Simulation summary

With DFT-LDA, we obtain for scandium hafnium cadmium carbide (Sc2HfCdC) [No. 123] a volume of 17.5 Å³ per atom. With HSE, we obtain for intermetallic Pd4AuIn [No. 12] a volume of 16.1 Å³ per atom. With GGA-PBEsol, we obtain for beryllium zinc telluride (BeZn3Te4) [No. 121] (+2% biaxial strain in the (001) plane, other dimensions held) an energy relative to the unstrained cell of 7.373 meV/atom and a mean in-plane stress, positive in tension of 2.150 GPa. With GGA-PBEsol, we obtain for InAl2NAs2 [No. 119] (+1% biaxial strain in the (001) plane) an energy relative to the unstrained cell of 1.463 meV/atom and a mean in-plane stress, positive in tension of 1.267 GPa. Calculations on cadmium scandium indium nitride (CdSc2InN) [No. 123] with HSE yield a formation energy of -0.75 eV per atom. Calculations on scandium nickel arsenide (Sc2NiAs) [No. 38] (-1% biaxial strain in the (001) plane) with HSE (remark: without LO-TO splitting) yield a highest zone-center phonon frequency of 270 cm⁻¹. With PET-MAD-S 1.6 (machine-learned potential), we obtain for intermetallic HfPdZn4 [No. 123] a lowest optical phonon at the zone centre (negative if imaginary) of 75.98 cm⁻¹. Calculations on intermetallic RuAu5 [No. 65] with r2SCAN+rVV10 yield a density of states within about 0.2 eV of the Fermi level of 0.589 states/eV per atom, a spin polarisation near the Fermi level of -52.82 % and a largest spin moment on one atom of 1.950 μB. Calculations on ZrGeO4 [No. 65] (-0.75% uniaxial strain along [100]) with r²SCAN yield a longest distance from O to its first shell of neighbours of 2.117 Å and a mean transverse strain of 0.170 %. Calculations on YAuCu [I4mm] with optB88-vdW yield a volume of 19.3 Å³ per atom. Calculations on barium palladium phosphide (BaPdP) [No. 194] (on the lattice of BaCuP) with GGA-PBEsol yield a mean distance to the nearest neighbour of 2.686 Å and a mean distance from the Pd site to its 3 nearest neighbours of 2.380 Å. Calculations on VHfS4 [P-6m2] with r2SCAN+D3(BJ) yield a density of 4.972 g/cm³, a mean distance to the nearest neighbour of 2.465 Å, a lattice constant a of 3.371 Å, a lattice constant c of 12.14 Å and a mean distance from the V site to its 6 nearest neighbours of 2.416 Å. Calculations on Zn6S5Te [No. 156] with r²SCAN (remark: without LO-TO splitting) yield a highest zone-center phonon frequency of 341 cm⁻¹. With HSE, we obtain for indium sulfide (In2S) [No. 63] (-3% biaxial strain in the (001) plane) a density of states within about 0.2 eV of the Fermi level of 0.159 states/eV per atom and a mean in-plane stress, positive in tension of -4.548 GPa. With GGA-PBEsol, we obtain for CsInI2 [C2/c] a bulk modulus of 8 GPa. With r²SCAN, we obtain for intermetallic CaAgIn5 [No. 123] a resistivity from phonons at 300 K (in the basal plane) of 16.60 μΩ cm, a resistivity from phonons at 300 K (along c) of 23.76 μΩ cm, an electron-phonon coupling constant λ of 0.693 and an electrons' mean free path at 300 K of 6.955 nm.